Calculated properties

1. C19H14NP (P-1): r2SCAN+rVV10 stiffness coefficient c$_{24}$ 0.4 GPa, stiffness coefficient c$_{25}$ 1.3 GPa, stiffness coefficient c$_{26}$ 1.2 GPa, stiffness coefficient c$_{34}$ 1.4 GPa, stiffness coefficient c$_{35}$ 2.6 GPa, stiffness coefficient c$_{36}$ 0.7 GPa